First-principles data

wurtzite GaN [P63mc], In on Ga's site next to interstitial Ga, charge +3, atom: N with 3 Ga at 1.92 to 1.94 Å and 1 In at 2.10 Å, 2.1 Å from the defect / r2SCAN / ground-state Bader charge of N -1.58 e / N Bader charge variation ΔQ with respect to the perfect lattice 0.03 e
gaseous ScCp2(SH), name: bis(cyclopentadienyl)(sulfanyl)scandium / G0W0@ωB97X-D3(BJ)//ωB97X-D3(BJ) (remark: not checked against measurements) / electron binding energy of occupied level 1, numbered downward from the highest with degenerate levels taken together 8.6 eV / electron binding energy of occupied level 2, numbered downward from the highest with degenerate levels taken together 8.6 eV / electron binding energy of occupied level 3, numbered downward from the highest with degenerate levels taken together 9.2 eV / electron binding energy of occupied level 4, numbered downward from the highest with degenerate levels taken together 9.2 eV / electron binding energy of occupied level 5, numbered downward from the highest with degenerate levels taken together 9.4 eV / electron binding energy of occupied level 6, numbered downward from the highest with degenerate levels taken together 12.4 eV
SiC (polytype 3C, space group F-43m, dopant V, Si-site dopant occupancy 6.25%, concentration 3.0×10²¹ cm⁻³), periodic doping, neutral charge state, lattice vectors held at pristine r2SCAN values, -42m symmetry at the dopant, SOC off / LAK on r2SCAN geometries (remark: not checked against measurements; another form is close in energy, and other methods may prefer it; other states lie between the host-like edges) / calculated E<sub>LUMO</sub> − E<sub>HOMO</sub> of the doped cell over the sampled k-points 0.705 eV
gaseous PtBr4, name: platinum tetrabromide / binary-encounter-Bethe (BEB) theory on G0W0 levels//ωB97X-D3(BJ) (remark: not checked against measurements; a ground state's spin is unsure) / total electron impact ionisation cross-section at 10 eV 0.0367 Å² / total electron impact ionisation cross-section at 12 eV 1.52 Å² / total electron impact ionisation cross-section at 15 eV 5.45 Å² / total electron impact ionisation cross-section at 20 eV 11.4 Å² / total electron impact ionisation cross-section at 30 eV 18.4 Å² / total electron impact ionisation cross-section at 50 eV 23.2 Å²